crystal	case	functional	remark	quadrupole coupling eQVzz/h of ²³Na [MHz]	net spin on the atom (in its Voronoi cell) [electrons]
alpha-quartz silica	complex formed by a sodium interstitial defect and hafnium on the silicon site (Na_i–Hf_Si), charge 0, spin 1/2, about C1 symmetry, nucleus: Na with 6 O at 2.12 to 2.47 Å, part of the defect, 3.2 Å from the atom with the most spin	DD-PBE0 on HSE06 geometries	this charge is never the stable one	-5.42	0.005